Calculated properties

tetragonal niobium palladium arsenide (Nb$_5$Pd$_4$As$_4$) [I4/m, #87], (110) face, 14.8 Å slab
functional: GGA-PBEsol
E$_{surf}$: 1.6 J m-2

SnGe8C [R3m]
functional: r2SCAN+rVV10
mean density of states in a window of roughly ±0.2 eV centred on E$_F$: 0.077 states/eV per atom

monoclinic ordered Cs$_{0.5}$Rb$_{0.5}$NaCdO$_2$ [C2, #5]
functional: r2SCAN meta-GGA
directional harmonic mean hole mass ⟨1/m$_h$*⟩⁻¹: 1.496 m0

Ag3Cu2 [P4/nmm]
functional: EAM (force field)
mean atomic volume: 15 Å3/atom